When CoNi5 (space group P4/mmm) (-0.8% uniaxial strain along [110]) is calculated with MACE-MPA-0 (machine-learned potential), the volume per atom is 10.9 A^3/atom.
We ran GGA-PBEsol on LaPd2Al (space group Pmmn) (on the lattice of SrPd2Al) and found that its computed band-gap energy is 0.00 eV.
When TiRuRhGe (space group F-43m, no. 216) is calculated with GGA-PBEsol (remark: without LO-TO splitting), the ω_max(Γ) is 233 cm^-1.
When TiVW (space group I4mm) is calculated with GGA-PBEsol, the compression modulus is 188 GPa.
When AlIn3NP3 (space group Cm, no. 8) (+3.6% shear deformation between [100] and [010]) is calculated with r²SCAN, the average nearest-neighbor distance is 2.255 Å, the shortest bond length from P to its first coordination sphere is 2.369 Å and the maximum first-shell P–neighbour separation r_max is 2.574 Å.
We ran GGA-PBEsol on YPdAs (space group P-6m2, no. 187) and found that its formation enthalpy is -1.19 eV/atom.
When NaIBr6 (space group R-3, no. 148) is calculated with HSE, the computed band-gap energy is 2.74 eV.
We ran WC on Ti2CoH2 (space group I4/mmm, no. 139) and found that its magnetic moment is 0.17 μB per atom.